{"formula": "CsCl-type LiMg", "xc": "RPA@r2SCAN", "ΔHf [eV per atom]": -0.06}
{"formula": "tetragonal AgAuLi4Sb2", "sg": "#115", "case": "superlattice period 1 + 1", "xc": "r2SCAN", "atomic volume [Å³ per atom]": 17.8}
{"formula": "trigonal Fe4GaIn", "sg": "#164", "case": "superlattice period 1 + 1", "xc": "PBEsol+SOC", "DOS within ~0.4 eV of EF [states/eV per atom]": 0.566, "largest atomic spin magnetic moment [μ_B]": 2.267, "max. abs. orbital moment on a single atom [μ_B]": 0.053}
{"formula": "tetragonal Co2Mn2PbSnZr2", "sg": "#115", "case": "superlattice period 1 + 1", "xc": "rev-vdW-DF2", "remark": "not the ground state; doubtful: the cells may be in different spin or electronic states, so their differences needn't come from the stated change", "theoretical electronic band gap [eV]": 0.00}
{"formula": "Zr4CuZnGa2", "sg": "R-3m", "xc": "optB88-vdW", "theoretical electronic band gap [eV]": 0.00}
{"formula": "monoclinic BaCaIn2Sb4Sr", "sg": "#11", "case": "superlattice period 2 + 2", "xc": "r2SCAN", "DOS within ~0.4 eV of EF [states/eV per atom]": 0.202}
{"formula": "trigonal CaS3Sn2", "sg": "#164", "xc": "HSE06", "electron effective mass m* [m0]": 0.23}
{"formula": "monoclinic Mo3S4Se4W", "sg": "#6", "xc": "r2SCAN+rVV10", "remark": "doubtful: it includes the strain energy of another functional's geometry", "ΔHf [eV per atom]": -0.87}
{"formula": "tetragonal As2Ir3La2NiP2", "sg": "#115", "case": "superlattice period 1 + 1", "xc": "MACE-MPA-0 (machine-learned potential)", "ΔHf [eV per atom]": -0.87}
{"formula": "hexagonal ReTe2", "sg": "#194", "xc": "r2SCAN+rVV10", "D_calc [g/cm³]": 9.223, "mean nearest-neighbour distance [angstrom]": 2.690, "cell parameter a [angstrom]": 3.690, "lattice parameter c [angstrom]": 13.48, "average distance from Re to its 6 nearest neighbors [angstrom]": 2.690, "observed": "ReTe2 (orthorhombic, Pbca): density 9.712 g/cm³ (calculated from lattice constants)"}
{"formula": "tetragonal CeCoHSi", "sg": "#129", "xc": "r2SCAN", "atomic volume [Å³ per atom]": 14.2}
{"formula": "VCoSi2", "sg": "P4/nmm", "xc": "RPA@r2SCAN", "ΔHf [eV per atom]": -0.31}